First-principles data

| Compound | Symmetry | Method | Result |
|---|---|---|---|
| RbCeMnO4 | Imma | r2SCAN+U | calculated least direct gap 0.95 eV |
| Pt<sub>2</sub>BaS<sub>4</sub> | P2<sub>1</sub>/m, monoclinic | GW (G0W0@r2SCAN) | calculated least direct gap 2.27 eV; quasiparticle weight at valence top 0.75; quasiparticle weight at conduction bottom 0.77; calculated band gap with spin-orbit coupling 2.16 eV; calculated least direct gap with spin-orbit coupling 2.22 eV |
| PuY<sub>2</sub>Na<sub>3</sub>Te<sub>6</sub> | C2/m, monoclinic | HSE06 | calculated least direct gap 1.98 eV |
| CeSrO<sub>2</sub>I | Cmcm, orthorhombic | r2SCAN+U | calculated least direct gap 1.09 eV; calculated band gap with spin-orbit coupling 1.04 eV |
| Sn<sub>2</sub>RbCs<sub>2</sub>F<sub>7</sub> | C2/m, monoclinic | HSE06 | calculated least direct gap 4.43 eV; calculated band gap with spin-orbit coupling 4.24 eV; calculated least direct gap with spin-orbit coupling 4.40 eV |
| GdK<sub>3</sub>P<sub>2</sub> | Ibam, orthorhombic | HSE06 | calculated least direct gap 1.73 eV |
| MnRaO<sub>3</sub> | P6<sub>3</sub>/mmc, hexagonal | HSE06 | calculated least direct gap 3.95 eV; calculated band gap with spin-orbit coupling 3.95 eV |
| CeAg2Rb3F9 | P-3m1, No. 164 | HSE06 | calculated least direct gap 1.34 eV; calculated band gap with spin-orbit coupling 1.23 eV; calculated least direct gap with spin-orbit coupling 1.23 eV |